Computed values

Task: estimate the DFT (r2SCAN) result for HfZr3O8 (I-42m) (at 12 GPa).
Answer: electron effective mass 0.82 m_e

Q: What does PBE+D3(BJ) give for SnS₂ (stannic sulfide) (P4₂/nmc)?
A: The density is 3.985 g/cm³, the mean distance to the nearest neighbour is 2.431 Å, the lattice constant a is 3.772 Å, the lattice constant c is 10.71 Å and the mean distance from the Sn site to its 4 nearest neighbours is 2.431 Å.
Experimentally, SnS2 (α) has a density of 4.5 g/cm³.

Q: What does MACE-MPA-0 (machine-learned potential) give for CsTiOSe (Pmm2)?
A: The lowest optical phonon at the zone centre (negative if imaginary) is 47.98 cm⁻¹.

Q: What does HSEsol give for CuInSe₂ (copper indium selenide) (P4̄m2) (under 1 GPa pressure)?
A: The calculated smallest direct gap is 0.631 eV.
Experimentally, CuInSe2 (chalcopyrite, I-42d) at ambient pressure has a band gap of 1.0 eV (direct).

Q: What does DFT (r2SCAN) give for SrZnTaO4 (I4mm)?
A: The volume is 14.0 Å³/atom.

Q: What does B3LYP give for β-caesium lead triiodide?
A: The calculated band gap is 2.46 eV.

Task: estimate the Stillinger-Weber (force field) result for ordered Hg₀.₅Zn₀.₅Se (P6₃mc) (with the lattice vectors of HgZnS₂).
Answer: bulk modulus 91 GPa

Task: estimate the vdW-DF-C09 result for YCl₃ (yttrium trichloride) (P6₃/m) (under 2 GPa pressure) (remark: doubtful).
Answer: hole mass (harmonic mean over directions) 2.109 m_e

Q: What does DFT-PBE give for SrCu₂O₂ (I4₁/amd) (remark: without LO-TO splitting)?
A: The highest zone-center phonon is 579 cm-1.

Q: What does MACE-MPA-0 (machine-learned potential) give for ReRu9 (P-6m2)?
A: The volume is 14.0 Å³/atom.

Q: What does EAM (force field) give for PtCu₂Co₂ (R3m) (remark: without LO-TO splitting)?
A: The highest zone-center phonon is 282 cm-1.

Q: What does DFT (r2SCAN) give for HfTiSi₂O₈ (P2)?
A: The lattice constant a is 5.207 Å, the lattice constant b is 5.249 Å, the lattice constant c is 5.228 Å, the density is 5.433 g/cm³, the mean distance to the nearest neighbour is 1.808 Å and the β of the conventional cell is 118.6 °.